DFT results

Q: What does r²SCAN give for W at the Σ11 (113)[11̄0] symmetric tilt grain boundary of fcc Cu (on a Cu site at a distance of 1.2 Å from the grain boundary plane, 1 solute atom per 0.85 nm² of boundary) (remark: this method missed its lab check)?
A: The dopant or impurity segregation energy, bulk Cu substitutional site as zero (negative if trapped) is -0.03 eV.